Simulation summary

Task: estimate the DFT (r2SCAN) result for the (112) facet of BeZnSiO4 (I-4) (remark: may be polar).
Answer: specific surface energy 2.83 J/m2

Task: estimate the r2SCAN+rVV10 result for the (001) surface of Cs12Ag5BiCuV5Te20Se4 (F222) (remark: may be polar).
Answer: specific surface energy 0.22 J/m2

Q: What does DFT (r2SCAN) give for the (110) surface of Pd2CuAl (Fm-3m)?
A: The specific surface energy is 1.54 J/m2.

Q: What does DFT (r2SCAN) give for the (331) facet of Ru2WSc (Fm-3m)?
A: The specific surface energy is 2.07 J/m2.